{"formula": "a-InGaZnO4 obtained at a quenching rate of 270 K ps⁻¹", "case": "O atom (bonded to 3 In and 1 Ga; 3.61 Å from the defect) at an O vacancy (charge 0; the missing O was bonded to 1 In, 1 Ga and 2 Zn; nearest metals Ga at 1.5 Å, In at 1.9 Å, Zn at 2.2 Å, Zn at 2.5 Å and In at 3.5 Å)", "xc": "r2SCAN", "remark": "not checked against measurements; a learned potential made the glass; with the core hole its sign may differ", "initial-state O 1s binding-energy shift (relative to its element's mean in the defect-free film) [eV]": 0.15, "initial-state O 1s binding-energy shift (relative to the same atom without the defect) [eV]": -0.06}
{"formula": "OsSi (osmium monosilicide)", "sg": "Pm-3m", "case": "0.2 atomic percent excess silicon", "xc": "RPBE + dilute-defect thermodynamics", "remark": "the same calculation in r2SCAN missed its lab check on diffusion in compounds; a lower path may exist", "effective activation energy at 300 °C of diffusion by the divacancy, formation plus migration [eV]": 4.41, "effective activation energy at 300 °C of diffusion by the Os interstitial, formation plus migration [eV]": 9.51}
{"formula": "Zn(C2H5)2F on the (0001) surface of ruthenium", "xc": "r²SCAN+rVV10//rev-vdW-DF2", "remark": "the same calculation in rev-vdW-DF2 missed its lab check; some starts fell apart, so it may be short-lived", "formation energy (against Zn(s), CH4(g), HF(g) and H2(g)) [eV]": 1.26}
{"formula": "a-SiO2 (4.1 OH/nm²)", "case": "reaction O-H* + Si(NCO)4 → O-Si(NCO)3* + HNCO, A = 1.45 nm² per cell", "xc": "HSE06-D3(BJ)//r²SCAN+rVV10", "remark": "not checked against measurements; one patch of a glass that a learned potential made; the slab has a lower form", "reaction energy (from the separated reactants to the adsorbed products) [eV]": -1.05, "reaction energy (from the separated reactants to the separated products) [eV]": -0.48, "desorption energy of the gaseous product [eV]": 0.58}
{"formula": "amorphous In-Ga-Zn-O (In:Ga:Zn = 4:1:1)", "case": "O atom (bonded to 2 In and 1 Ga; 3.46 Å from the defect) at interstitial H (charge +1; as a hydroxyl; nearest metals Zn at 2.5 Å, In at 2.6 Å, Ga at 2.6 Å, In at 2.7 Å and In at 3.0 Å)", "xc": "LAK on r²SCAN geometries", "remark": "such values missed their lab check; a learned potential made the glass", "quadrupole coupling C_Q of ¹⁷O [MHz]": 4.05}
{"formula": "Cl-terminated Si(001)-(2×1) under −1.5% biaxial strain", "case": "reaction GeH4(g) + Cl* → H* + GeH3Cl(g) (exchange with a surface group; the two bonds swap partners) at a surface Si atom, A = 2.29 nm² per surface cell", "xc": "r²SCAN+rVV10", "remark": "not checked against measurements", "adsorption energy before reaction (negative if bound) [eV]": -0.14, "reaction energy (from the separated reactants to the separated products) [eV]": 0.24, "reaction energy (from the separated reactants to the adsorbed products, before desorption) [eV]": 0.36}
{"formula": "a-Al2O3 (7.2 OH/nm²)", "case": "reaction HfCl4 → HfCl3* + Cl*, A = 1.11 nm² per cell", "xc": "HSE06-D3(BJ)//r²SCAN+rVV10", "remark": "not checked against measurements; one patch of a glass that a learned potential made; other bonds change too; the product is barely a minimum; the slab has a lower form", "reaction energy (from the separated reactants to the adsorbed products) [eV]": -2.59}
{"formula": "Sn(NMe2)4 adsorbed on amorphous HfO2 with 6.7 OH per nm²", "case": "molecularly adsorbed at 0.84 per nm²", "xc": "rev-vdW-DF2//r²SCAN+rVV10", "remark": "not checked against measurements; one small patch, and a learned potential made the glass; at best metastable, as a reacted form is lower in r2SCAN+rVV10; a bond of the surface opens", "adsorption energy (negative if bound) [eV]": -1.61}